Computed values

Ba2Au2Zn [Immm] by HSE06 hybrid DFT => computed band-gap energy 0.0 eV
In [P63/mmc], started as P63/mmc by sX-LDA (remark: doubtful: it includes the strain energy of another functional's geometry) => ΔE relative to I4/mmm 1.30 meV atom⁻¹